Calculated properties

Formula & Symmetry & Case & Method & Result \\
\hline
Sc2TeSe & P1 & - & SevenNet-l3i5 (machine-learned potential) & bulk modulus 74 GPa \\
SnPt2S2Se4 & P3m1 & +1.5% uniaxial strain along [0001] & LDA & calculated band gap 0.00 eV \\
RbLiPbF6 & P312 & - & HSE06 & volume 18.0 Å³/atom \\
ZrCuAl & Imma & - & HISS & density of states within about 0.2 eV of the Fermi level 0.364 states/eV per atom; spin polarisation near the Fermi level 1.01 %; shear modulus (Hill average) 83.20 GPa; Young's modulus (Hill average) 203.9 GPa; largest spin moment on one atom 0.847 μB; Poisson's ratio (Hill average) 0.226 \\